ordered Cs₀.₅Rb₀.₅O (space group C2/c) (on the lattice of CsKO2) was studied in HLE17, where its calculated smallest direct gap equals 3.643 eV.
Within optB88-vdW, C₇H₅P (space group Pc) (on the lattice of C7H5As) is found to have a calculated smallest direct gap of 3.280 eV.
Within B1WC, ordered Cs₀.₅K₀.₅ZnAs (space group P3̄m1) is found to have a calculated smallest direct gap of 1.286 eV.
Within HSE, orthorhombic barium metasilicate (at 6 GPa) is found to have a calculated smallest direct gap of 6.861 eV.
Al2 P2 Sr1 (space group P6₃/mmc) was studied in SCAN0, where its calculated smallest direct gap equals 2.855 eV and its median energy of optical transitions equals 5.560 eV.
Within BEEF-vdW, Cl1 F1 H8 N2 (space group F4̄3m) (at 5 GPa) is found to have a calculated smallest direct gap of 6.065 eV.
ordered Zn₀.₅Cd₀.₅Te (space group P4̄m2) (+3% uniaxial strain along [110], other dimensions held) was studied in r²SCAN, where its calculated smallest direct gap equals 1.211 eV.
Within HSE, Bi1 O8 Sb1 Sr1 Zr1 (space group Cm) is found to have a calculated smallest direct gap of 2.045 eV and a direction-averaged hole mass mh (harmonic mean) of 2.663 m₀.
C₄H₂₀Cl₆Ir₂O₆ (space group P1̄) (at 2 GPa) was studied in DD-RSH-CAM, where its calculated smallest direct gap equals 6.119 eV.
Within PBE0, Bi1 K4 Na2 Sb1 (space group P6̄m2) (-3.6% uniaxial strain along [1-100]) is found to have a calculated smallest direct gap of 1.173 eV.
Within GGA-PBEsol, ordered Cs₀.₅Na₀.₅CdP (space group P4mm) is found to have a calculated smallest direct gap of 0.297 eV.
Within HSE, Li2LaSbTe3S (space group Pm) is found to have a calculated smallest direct gap of 1.909 eV and a direction-averaged hole mass mh (harmonic mean) of 0.301 m₀.
Au1 Br2 I3 Rb2 (space group P1̄) was studied in evGW0@r2SCAN, where its calculated smallest direct gap equals 1.174 eV.
Within WC, H-type lanthanum disilicate (+0.8% uniaxial strain along [010]) is found to have a calculated smallest direct gap of 4.689 eV.
Na2SiMoN4 (space group I-4) (on the lattice of Na2GeMoN4) was studied in HSE, where its calculated smallest direct gap equals 3.616 eV, its direction-averaged hole mass mh (harmonic mean) equals 1.697 m₀, its Hill shear modulus equals 50.55 GPa, its modulus of elasticity (Hill average) equals 121.7 GPa, its elastic constant C11 equals 137.7 GPa and its elastic constant C12 equals 11.48 GPa.
ordered Cd₀.₄Hg₀.₄Zn₀.₂Se₀.₆S₀.₄ (space group Cm) (+1% biaxial strain in the (100) plane) was studied in GW (G₀W₀@r2SCAN), where its calculated smallest direct gap equals 0.859 eV.
Within LDA, C₂H₆Hg₂O₆S₂ (space group C2/c) (at 6 GPa) is found to have a calculated smallest direct gap of 2.919 eV.
Within r²SCAN, Cd1 Cu2 Se2 Si1 Te2 (space group Fmm2) is found to have a calculated smallest direct gap of 0.565 eV.
GeS2 (space group P41212) was studied in GGA-PBEsol, where its calculated smallest direct gap equals 2.193 eV.
Within SCAN0, aluminum arsenate (AlAsO₄) (space group C222₁) (on the lattice of GaAsO4) is found to have a calculated smallest direct gap of 7.495 eV.
Within r²SCAN, ordered Hf₀.₅Zr₀.₅GeO₄ (space group P4̄2m) is found to have a calculated smallest direct gap of 1.736 eV.
Within HSE, Sr2Cu2ZrSe5 (space group C2/m) (+3% uniaxial strain along [010]) is found to have a calculated smallest direct gap of 0.945 eV.
Within DD-PBE0, As1 Cl2 H5 (space group Imm2) is found to have a calculated smallest direct gap of 7.945 eV.
Within SCAN+rVV10, O6 S2 Zr1 (space group P3̄m1) is found to have a calculated smallest direct gap of 4.307 eV.